Calculated properties

| formula | symmetry | case | method | remark | cross-section at the first peak of the N K edge by the Bethe-Salpeter equation [Mb] |
|---|---|---|---|---|---|
| (NF₃)(CF₄) | No. 160 | - | the Bethe-Salpeter equation for an X-ray absorption spectrum (on r2SCAN's bands) | - | 24.67 |
| NF₃ | No. 62 | - | the Bethe-Salpeter equation for an X-ray absorption spectrum (on r2SCAN's bands) | - | 22.79 |
| MgSc₃NOF₁₂ | No. 160 | - | the Bethe-Salpeter equation for an X-ray absorption spectrum (on r2SCAN's bands) | - | 17.63 |
| Zn₂NOF₅ | No. 157 | - | the Bethe-Salpeter equation for an X-ray absorption spectrum (on r2SCAN's bands) | - | 17.03 |
| NOF₃ | No. 160 | element: N | the Bethe-Salpeter equation for an X-ray absorption spectrum (on r2SCAN's bands) | - | 17.81 |
| Zn(N₃)₂ | No. 14 | - | the Bethe-Salpeter equation for an X-ray absorption spectrum (on r2SCAN's bands) | at one of N's 6 sites | 3.57 |
| ZnAlNOF6 | Pnma | - | the Bethe-Salpeter equation for an X-ray absorption spectrum (on r2SCAN's bands) | - | 11.24 |
| (NO)(BF₄) | No. 62 | - | the Bethe-Salpeter equation for an X-ray absorption spectrum (on r2SCAN's bands) | - | 17.19 |
| LiBe3NOF8 | R3 | element: N | the Bethe-Salpeter equation for an X-ray absorption spectrum (on r2SCAN's bands) | - | 15.51 |
| NdBN3H3 | P63/m | - | the Bethe-Salpeter equation for an X-ray absorption spectrum (on r2SCAN's bands) | - | 2.21 |
| Ga₃N₂O₂F₁₁ | No. 14 | element: N | the Bethe-Salpeter equation for an X-ray absorption spectrum (on r2SCAN's bands) | - | 16.89 |
| Ag₉Si₂O₈(NO₃) | No. 1 | - | the Bethe-Salpeter equation for an X-ray absorption spectrum (on r2SCAN's bands) | - | 6.78 |